Simulation summary

At the PBE level, LaIr2B2 (Fddd) shows a magnetic moment of 0.00 μB/atom.

At the r²SCAN+D4 level, BiScS2I2 (P2_1/m, monoclinic) shows a magnetic moment of 0.00 μB/atom.